First-principles data

We ran DFT-r2SCAN on a complex of a Si dopant on an As site and interstitial Li in gallium(III) arsenide (charge 0) (remark: such values missed their lab check; one k-point can split like atoms by about 0.3 eV) and found that its ΔEB(As 3d) relative to the perfect crystal (initial state, mean of 3 atoms 3.2 Å from the defect centre) is 0.08 eV, its ΔEB(As 3d) w.r.t. perfect bulk (initial-state approx., 1 atom, 4.2 Å from defect center) is -0.05 eV and its ΔEB(As 3d) relative to the perfect crystal (initial state, mean of 3 atoms 5.0 Å from the defect centre) is -0.08 eV.
When a Zn atom (bonded to 4 O; 3.39 Å from the defect) at an O vacancy with one H 2.5 Å away (charge -1; as H on metal; the missing O was bonded to 1 In and 3 Zn; the metals nearest to the vacant site are In at 1.6 Å, Zn at 1.8 Å, Zn at 1.8 Å, Zn at 2.1 Å and In at 3.4 Å) in a-InZnO (In:Zn = 1:2) is calculated with LAK on r2SCAN geometries (remark: such values missed their lab check; a learned potential made the glass; it may ionize in a larger cell; metals trap two of the electrons, and in HSE06 such forms are almost never as stable as charge +1), the ⁶⁷Zn NQCC (C_Q) is -10.4 MHz.
We ran r2SCAN molecular dynamics on one impact of a neutral 15 eV Ar atom on bare (101̄0)-oriented GaN surface (incident along the normal, aimed at a point 0.1 Å from the middle of the widest gap between the top atoms, on a line that passes 1.64 Å from N at the top and 1.73 Å from Ga 0.3 Å below the top, slab at 0 K, depths below the host's highest atom, negative above it) (remark: one trajectory, not a mean) and found that its nearest-neighbor distance dNN of the projectile at 1.3 fs is 3.63 Å, its nearest-neighbor distance dNN of the projectile at 8.9 fs is 3.07 Å, its nearest-neighbor distance dNN of the projectile at 16.5 fs is 2.56 Å, its nearest-neighbor distance dNN of the projectile at 24.3 fs is 2.19 Å, its nearest-neighbor distance dNN of the projectile at 34.2 fs is 1.89 Å and its nearest-neighbor distance dNN of the projectile at 40 fs is 1.80 Å.
We ran B2GP-PLYP-D3(BJ)//ωB97X-D3(BJ) on the gas-phase dissociative ionization e⁻ + GaCl2(iPr-amd) → GaCl(iPr-amd) + Cl⁺ + 2 e⁻ (iPr-amd: N,N'-diisopropylacetamidinato) (remark: not checked against measurements) and found that its reaction threshold energy from thermochemistry at 0 K is 17.45 eV.